Simulation summary

## RaGaH3 in R3m
r2SCAN results
net magnetic moment μ: 0.00 μB per atom

## LuO₂H in P2₁/m
PBE results
net magnetic moment μ: 0.00 μB per atom

## Ba5In2Ga3Bi in P-6m2
r2SCAN results
net magnetic moment μ: 0.00 μB per atom

## Bi₂LuO₄I in P4/mmm
r2SCAN results
net magnetic moment μ: 0.00 μB per atom

## IrY₂C₂ in I4/mmm
r2SCAN+rVV10 results
net magnetic moment μ: 0.00 μB per atom

## HoZrN2 in R-3m
r2SCAN results
remark: 4f moments left out
net magnetic moment μ: 0.00 μB per atom

## ZnCa₂Te in Fm3̄m
r2SCAN+rVV10 results
net magnetic moment μ: 0.09 μB per atom

## GaPtZr in F4̄3m
r2SCAN results
net magnetic moment μ: 0.33 μB per atom

## Pt₃Ni₃Ti₂ in P6₃/mmc
r2SCAN results
net magnetic moment μ: 0.00 μB per atom

## Pd₂KRb₃O₄ in C2
r2SCAN results
net magnetic moment μ: 0.00 μB per atom

## ThC₃ in C2/m
r2SCAN results
net magnetic moment μ: 0.00 μB per atom

## Pd₃Ti in I4/mmm
r2SCAN results
net magnetic moment μ: 0.00 μB per atom

## Bi₂BaLi₂ in I4/mmm
r2SCAN+rVV10 results
net magnetic moment μ: 0.00 μB per atom

## HgTl₃Br₅ in I4/mcm
r2SCAN+rVV10 results
net magnetic moment μ: 0.00 μB per atom

## CrB-type SrGe
r2SCAN results
net magnetic moment μ: 0.00 μB per atom

## SnAuLa in P6₃mc
r2SCAN results
net magnetic moment μ: 0.00 μB per atom

## Th₂TlTe₆ in Immm
r2SCAN+rVV10 results
net magnetic moment μ: 0.00 μB per atom

## vacancy-ordered double perovskite SnCs₂Cl₆
r2SCAN+rVV10 results
net magnetic moment μ: 0.00 μB per atom

## Sr2AuO3 in C2/m
r2SCAN results
net magnetic moment μ: 0.00 μB per atom

## LiMgPdIn in F-43m
r2SCAN results
net magnetic moment μ: 0.00 μB per atom

## SnAlNa in P4/nmm
r2SCAN results
net magnetic moment μ: 0.00 μB per atom

## pyrochlore Ti₂Ho₂O₇
r2SCAN results
remark: 4f moments left out
net magnetic moment μ: 0.00 μB per atom

## AuScSi in P6₃mc
r2SCAN results
net magnetic moment μ: 0.00 μB per atom

## Bi₂SiTe₄ in R3̄m
r2SCAN+rVV10 results
net magnetic moment μ: 0.00 μB per atom